formula; case; functional; remark; result
one excess H2O in molecular or dissociated (2 OH) form in a-InGaZnO (In/Ga/Zn = 1/3/2); at a site beside a void where it rests at charge 0 as two hydroxyls, with O bonded to Zn at 2.09 Å, In at 2.27 Å, In at 2.31 Å, and O bonded to Ga at 2.00 Å, Ga at 2.05 Å, Fermi level at the conduction band minimum, against water vapour; HISS; "a learned potential made the glass; not checked against measurements, and a related check on crystals missed; without dispersion; one site in one model"; E^f (q = 0) -0.25 eV
the gas-phase abstraction Ir(EtCp)(cod) + OH → Ir(cyclo[C(CHCH3)CHCHCHCH])(cod) + H2O; cod: 1,5-cyclooctadiene; transition-state theory with Eckart tunneling on r2SCAN-D4//ωB97X-D3(BJ); "not checked against measurements; overstated, as the saddle lies below the reactants"; "log10 k_HPL at 100 °C (k in cm³/molecule/s) -9.3; log10 k_HPL at 200 °C (k in cm³/molecule/s) -9.3; log10 k_HPL at 300 °C (k in cm³/molecule/s) -9.5; log10 k_HPL at 400 °C (k in cm³/molecule/s) -9.9"
Mo(100) + 15.2 Cl/nm² (adsorbed on the bare surface); removal of one surface atom as MoCl4(g), periodic surface cell, 0.79 nm² in area; r2SCAN+rVV10; "not checked against measurements; a rebuilt layer, which a real surface needn't reach; an upper bound; r2SCAN+rVV10's magnetism here may be an artefact"; ΔE_rem (minimum over sites found, any ligands supplied by the surface) 0.60 eV
low-density amorphous InGaZnO4 (4.75 g/cm³); metal atom (of those within 4 Å) whose 1s level changes most at an O vacancy (charge +2); HSE06 on r2SCAN geometries; "such values missed their lab check; a learned potential made the glass; some sites include a lasting rearrangement of the glass"; "mean absolute ⁶⁷Zn quadrupolar coupling constant C_Q over 10 sites where that atom is Zn 49.5 MHz; smallest absolute ⁶⁷Zn NQCC (C_Q) of 10 sites with Zn in that position 15.3 MHz; upper end of the range of ⁶⁷Zn C_Q magnitudes across 10 sites occupied by zinc 58.3 MHz; 1σ width of the distribution of zinc-67 quadrupolar coupling (C_Q) magnitudes over 10 Zn sites 12.5 MHz; mean absolute ⁷¹Ga quadrupolar coupling constant C_Q over 8 sites where that atom is Ga 34.7 MHz; minimum absolute ⁷¹Ga quadrupolar coupling constant C_Q among 8 sites where that atom is Ga 11.9 MHz"